One H2 molecule in Ga2O3 glass (most favorable site in one cell, center to nearest glass atom 2.35 Å before insertion, shortest contact after insertion 2.37 Å for H–Ga) was studied in r²SCAN on r²SCAN+rVV10 geometries (remark: not checked against measurements; a learned potential made the glass; bonds of the glass change; for the intact gas, which may also react with the glass), where its binding energy of the dissolved species in the host (free gas as zero, negative if bound) equals 0.37 eV.

Mo interstitial in a-Ni60Nb40 (largest interstitial voids as initial sites, relaxed, arithmetic mean over sites) was studied in DFT (r2SCAN) (remark: not checked against measurements; a learned potential made the glass), where its dissolution energy relative to bulk Mo equals 0.81 eV.

the reaction of [Hf(OH)4(H2O)2] with C2H5NO2 in water to give [Hf(C2H4NO2)(OH)3(H2O)2] and H2O (ligand, in any protonation state: acetohydroxamate) was studied in LC-ωPBE-D3(BJ)/SMD//B3LYP-D4 with no outer waters (remark: not checked against measurements, and ωB97M-V/SMD's mean absolute error on binding constants is 8.1 log units), where its logarithm of the equilibrium constant (log_10 K) at 25 °C equals 5.5.

fcc rhodium(111) electrodes sandwiching roughly 15 Å of melt-quenched TiN (lowest-E of 3 small samples, bottom → top, close-packed rows ∥, leads aligned) was studied in DFT (PBEsol) (remark: the same calculation in r2SCAN missed its lab check; a learned potential made the glass; the film is partly ordered), where its minimum rigid work of separation over all cuts equals 3.98 J m⁻², its work of separation after relaxation at the weakest rigid cleavage plane equals 3.84 J m⁻², its rigid work of adhesion of the bottom Rh/TiN interface equals 5.63 J m⁻² and its rigid-cut work of separation, TiN/upper Rh equals 5.08 J m⁻².

An O atom (neighbours Ga at 1.85 Å (which has 4 O), Zn at 1.90 Å (3 O), Zn at 1.98 Å (4 O); 3.45 Å from the defect) at an O vacancy holding one H (charge 0; as H on metal; the missing O was bonded to 4 Zn; nearest metals Zn at 1.9 Å, Zn at 1.9 Å, Zn at 1.9 Å, Zn at 2.7 Å and Zn at 2.9 Å) in amorphous gallium-zinc oxide (1:5 Ga:Zn) was studied in DFT (r2SCAN) (remark: not checked against measurements; a learned potential made the glass; it may ionize in a larger cell; this form is never the stable one in HSE06), where its A_iso(¹⁷O) equals -60.9 MHz, its smallest-magnitude principal value of the ¹⁷O hyperfine tensor equals -48.1 MHz, its intermediate-magnitude principal component of the oxygen-17 hyperfine interaction equals -48.4 MHz and its ¹⁷O hyperfine coupling Azz (largest-magnitude principal value) equals -86.1 MHz.

the (110) boundary between ferroelectric domains with polarizations 180° apart in tetragonal BaTiO3 (-1.5% epitaxial strain, polar axis along the film normal) was studied in DFT (r2SCAN) (remark: the same calculation in r2SCAN+rVV10 missed its lab check), where its tanh-profile domain wall width, 2ξ equals 3.1 Å.

The band of the Si-H stretch of SiH bonded to two Ge (one mode per cell) at the reacting site after the step Cl* + H* → HCl(g) (with both atoms from the first of two neighbouring top atoms that aren't dimerised (SiH-Cl and SiH-H); each site atom also has an outer H) on otherwise H-covered Ge(001)-2×1, with its top layer of Si (simulation cell of 2.6 nm²) was studied in DFT (PBEsol) (remark: not checked against measurements; the product may have lower forms), where its per-cell infrared absorption intensity for light polarized normal to the surface equals 14 km/mol.

Within optB88-vdW//rev-vdW-DF2, the SiOC(CH3)(CHC(CH3)(O)) surface species on Rh(211) (remark: the same calculation in rev-vdW-DF2 missed its lab check) is found to have a ΔE_form (ref. CH4(g), H2O(g), SiH4(g), H2(g)) of 0.88 eV.

Within G0W0@r²SCAN + r²SCAN relaxation energies, an interstitial Ta atom (Ta_i) in m-zirconium oxide (remark: a lower state may be missing; spin-orbit coupling matters here, and is left out; less sure for a partly filled d or f shell; the host's gap may be too narrow; not converged with the cell's size; not checked against measurements) is found to have an E(+3/+2) - E_VBM of 3.38 eV and an E(+2/+1) - E_VBM of 4.04 eV.

RuAl(110) slab, initially bare, with Cl surface coverage of 16.0 atoms per square nanometre (cell area 1.00 nm²) was studied in r²SCAN+rVV10 (remark: a rebuilt layer, which a real surface needn't reach; r2SCAN+rVV10's magnetism here may be an artefact), where its no. of broken back bonds (whole cell) equals 12.

MoCl5 adsorbed on hydroxylated rutile SnO2(110), with 4.7 terminal OH and 4.7 bridging OH per nm² (coverage 0.78 per nm², intact) was studied in ωB97M-V//r²SCAN+rVV10 (remark: not checked against measurements; depends on the slab's thickness), where its electronic adsorption energy ΔE_ads, exothermic negative equals -1.31 eV.

the elementary step CH3N* → CH2N* + H* at the Al/Ni-terminated (110) surface of NiAl was studied in optB88-vdW//rev-vdW-DF2 (remark: not checked against measurements), where its reaction energy for separately adsorbed reactants and products equals 0.46 eV.

A surface Zn atom (bonded to 3 O, and to Cl of the adsorbate; 1.7 Å below the adsorbate-free surface's top heavy atom) beside intact adsorbed SiMe3Cl on clean amorphous InGaZnO4 surface (0.86 nm⁻² coverage) was studied in r²SCAN+rVV10 (remark: one small patch, and a learned potential made the glass; at best metastable, as a reacted form is lower), where its minimum bond distance r_min(Zn–O) equals 1.89 Å, its largest bonded Zn–O distance equals 2.00 Å and its Zn–Cl bond length to the adsorbate equals 2.39 Å.

Trimethylaluminium adsorbed on a full inhibitor layer of butanethiol (bound by BuSH → C4H9S* + ½ H2; 5.7 per nm²), less one molecule per cell, on bare Ru(0001) (1.57 nm² cell, gas at 10 Pa) was studied in transition-state theory on rev-vdW-DF2//r²SCAN+rVV10 (remark: not checked against measurements; with estimated vibrations), where its log10 of the equilibrium site occupancy (fraction of sites) by the intact molecule at 250 °C, neglecting reactions equals -9.0.

the reaction CH3C* → CH3* + C* on Si-terminated IrSi(011) (axes b < a < c) was studied in RPBE//rev-vdW-DF2 (remark: not checked against measurements), where its reaction energy for separately adsorbed reactants and products equals 0.50 eV.

The step along [1-10] on the (110) surface of WSi2 (C11b structure, unreconstructed, one layer high, from the vicinal (3 3 -2) surface with terraces 11.7 Å wide, third lowest-energy edge termination in PBEsol at midway chemical potentials, whose least coordinated atom is W with 5 neighbours, with 1 fewer Si atom per period than the crystal and its terraces would have, for the Si atom with 9 neighbours within 3.13 Å) was studied in DFT (PBEsol), where its displacement Δz from the ideal bulk site along the outward normal of the vicinal surface equals 0.12 Å and its mean bond strain with respect to the bulk crystal equals 0.6 %.

gaseous MoSCl3⁺ (singlet, cation of: trichlorosulfidomolybdenum) was studied in ωB97X-D3(BJ), where its internuclear separation R(Mo–S) equals 2.021 Å, its centre-to-ligand Mo–Cl distance equals 2.163 Å, its θ_min(Cl–Mo–Cl) equals 111 degrees, its maximum Cl-Mo-Cl angle equals 112 degrees and its Cl–Mo–S angle equals 107 degrees.

a Pca2_1 HfO2 (011) slab in vacuum (12 cation layers) (P ∥ c, 3 H2O(ads) per face and 1 H⁺ transferred (+ face → − face) per 37 Å² cell) was studied in LDA on r²SCAN+rVV10 geometries (remark: not checked against measurements; some molecules are loosely bound and turn easily; sensitive to the arrangement of H), where its vacuum level of the positively polarized surface relative to the negatively polarized surface equals -0.07 eV.

Within rev-vdW-DF2//r²SCAN+rVV10, the reaction O-[C3H9Si]* + Ru(EtCp)2 → O-Ru(EtCp)* + [C3H9Si]EtCp (Ru(EtCp)2 = bis(ethylcyclopentadienyl)ruthenium) at a full inhibitor layer of (dimethylamino)trimethylsilane (bound by SiMe3(NMe2) + H* → SiC3H9* + C2H7N; 3.4 per nm²) on a-TiO2 slab with 4.1 surface OH per nm² (supercell area of 1.46 nm²) (remark: not checked against measurements; one patch of a glass that a learned potential made) is found to have an adsorbed-product state energy with respect to the isolated reactants of 2.58 eV and a reaction energy including product desorption, relative to the separated reactants of 3.42 eV.

Within PBEsol ΔSCF on r²SCAN+rVV10 geometries, an N atom (in C2H9N2Si; bonded to 2 H and Si) of the adsorbed product of the step N-SiH(NMe2)2* + NH3 → N-SiH(NH2)(NMe2)* + HNMe2 (earlier: SiH(NMe2)3 binds at N-H and loses NMe2 as HNMe2) on NH2- and NH-covered beta-phase Si3N4(0001) (6.0 and 6.0 per nm², respectively) (0.67 nm⁻² coverage) (remark: not checked against measurements; the product may have lower forms) is found to have a XPS chemical shift of N 1s vs. N bonded to 3 H in NH3(g) of -2.78 eV.

gaseous SiH2(SiMe3) (name: dihydrido(trimethylsilyl)silicon) was studied in binary-encounter-Bethe (BEB) theory on Hartree-Fock orbitals with an ωB97M-V threshold (remark: not checked against measurements), where its total electron-impact ionization cross section at 50 eV equals 15.9 Å², its total electron-impact ionization cross section at 70 eV equals 16.3 Å², its total electron-impact ionization cross section at 100 eV equals 15.4 Å², its total electron-impact ionization cross section at 200 eV equals 11.7 Å², its total electron-impact ionization cross section at 500 eV equals 6.64 Å² and its total electron-impact ionization cross section at 1000 eV equals 3.97 Å².

The reaction O-BCl2* + NH3 → O-BCl(NH2)* + HCl (co-reactant's ligand exchange; following O-H* + BCl3 → O-BCl2* + HCl; the grafted B is bonded to one O of the surface) on silanol-terminated SiO2(101) in the α-cristobalite structure, αOH = 4.9 OH/nm² (single silanols only) (surface supercell of 1.63 nm²) was studied in HSE06-D3(BJ)//r²SCAN+rVV10 (remark: r2SCAN+rVV10 missed its lab check on barriers; other bonds change too), where its effective energy barrier including the desorption step (largest climb from any state to any later state) equals 1.19 eV.

Within hybrid DFT (HSE06), B on Si's site with added H near the interface of HfO2/SiO2 on Si0.75Ge0.25(001) strained to Si (depth 3.1 Å in Si0.75Ge0.25 from interface 1, upper Si0.75Ge0.25(001)/SiO2 interface) (remark: one site in one model; not checked against measurements) is found to have a passivation reaction energy relative to H2 molecules, with the Fermi level at Si0.75Ge0.25 midgap (negative if exothermic) of 0.55 eV.

Within DFT (r2SCAN), interstitial O in a non-crystalline In-Ga-Zn mixed oxide (In:Ga:Zn = 3:1:2 by moles of metal) (at a site where it rests at charge 0 as a peroxide ion, with O bonded to Ga at 1.92 Å, Zn at 1.98 Å, and O bonded to Ga at 2.02 Å, Ga at 2.09 Å, Fermi level at the conduction band minimum, against ½O2) (remark: a learned potential made the glass; not checked against measurements, and a related check on crystals missed; a single hole may be bound too weakly; one site in one model) is found to have a defect formation energy, q = -1 of 0.60 eV.